First-principles data

DFT-PBE gives a Ge1 N2 O1 Si1(100) slab [P2_1] (d_slab = 14.5 Å) a surface energy per unit area of 1.58 J m-2. optB86b-vdW predicts that a two-dimensional structure of boron phosphide (BP) [P-6m2] (3-layer) has an electron affinity of 4.45 eV. When undoped AlP (sphalerite, F-43m) is measured, the band gap is 2.5 eV (298 K). revPBE gives In substituting for Al in zinc-blende AlP [F-43m] (1 in 16) a calculated maximum bandgap in the neighbourhood of the Fermi energy of 1.656 eV and a calculated E_LUMO − E_HOMO of 1.656 eV. MACE-MPA-0 (machine-learned potential) gives NbFeZn2 [P4/mmm] an atomic volume of 14.7 Å3/atom. rev-vdW-DF2 gives Vac_V^0 in Nb1 O5 V1 [Cc] (28-atom supercell, elemental reference states) (remark: doubtful: it includes the strain energy of another functional's geometry) a formation enthalpy of 15.20 eV. MACE-MPA-0 (machine-learned potential) predicts that a B2 Fe3 Ni1(110) slab [Fmm2] (d_slab = 7.0 Å) has a surface energy per unit area of 2.65 J m-2. SevenNet-l3i5 (machine-learned potential) predicts that a C1 N2 Nb1 Zr2(010) slab [Imm2] (d_slab = 9.1 Å) has a surface energy per unit area of 1.38 J m-2. DFT-PBEsol predicts that the (11-20) surface of MgBi [P-6m2] (3.6 Å film) has a surface energy per unit area of 0.36 J m-2. DFT-PBEsol gives a CrB-type calcium monosilicide(001) slab (d_slab = 3.9 Å) a WF of 2.84 eV. WC gives Sn_Mg in Ca2 In1 Mg3 [R-3m] (on 1 of 12 sublattice sites) an average DOS within approximately ±0.4 eV of the Fermi level of 0.570 states/eV per atom. DFT-PBE gives the (100) surface of VRuN [I-4m2] (4.0 Å film) a surface energy per unit area of 1.56 J m-2. DFT-PBE gives ScTaO4 [Cmc21] an atomic volume of 13.1 Å3/atom.